Within r²SCAN, a zinc-on-gold substitution (site 3 of 3) in Ba₂AgAu₄Sb₃ in C222, orthorhombic (substitution level 1/12) is found to have a unit-cell edge length a of 6.845 Å, a lattice constant b of 6.886 Å, a unit-cell parameter c of 11.01 Å, a ⟨d⟩ from the doped site to its 5 NNs of 2.678 Å and a ΔV_atom/V_atom of -0.348 %.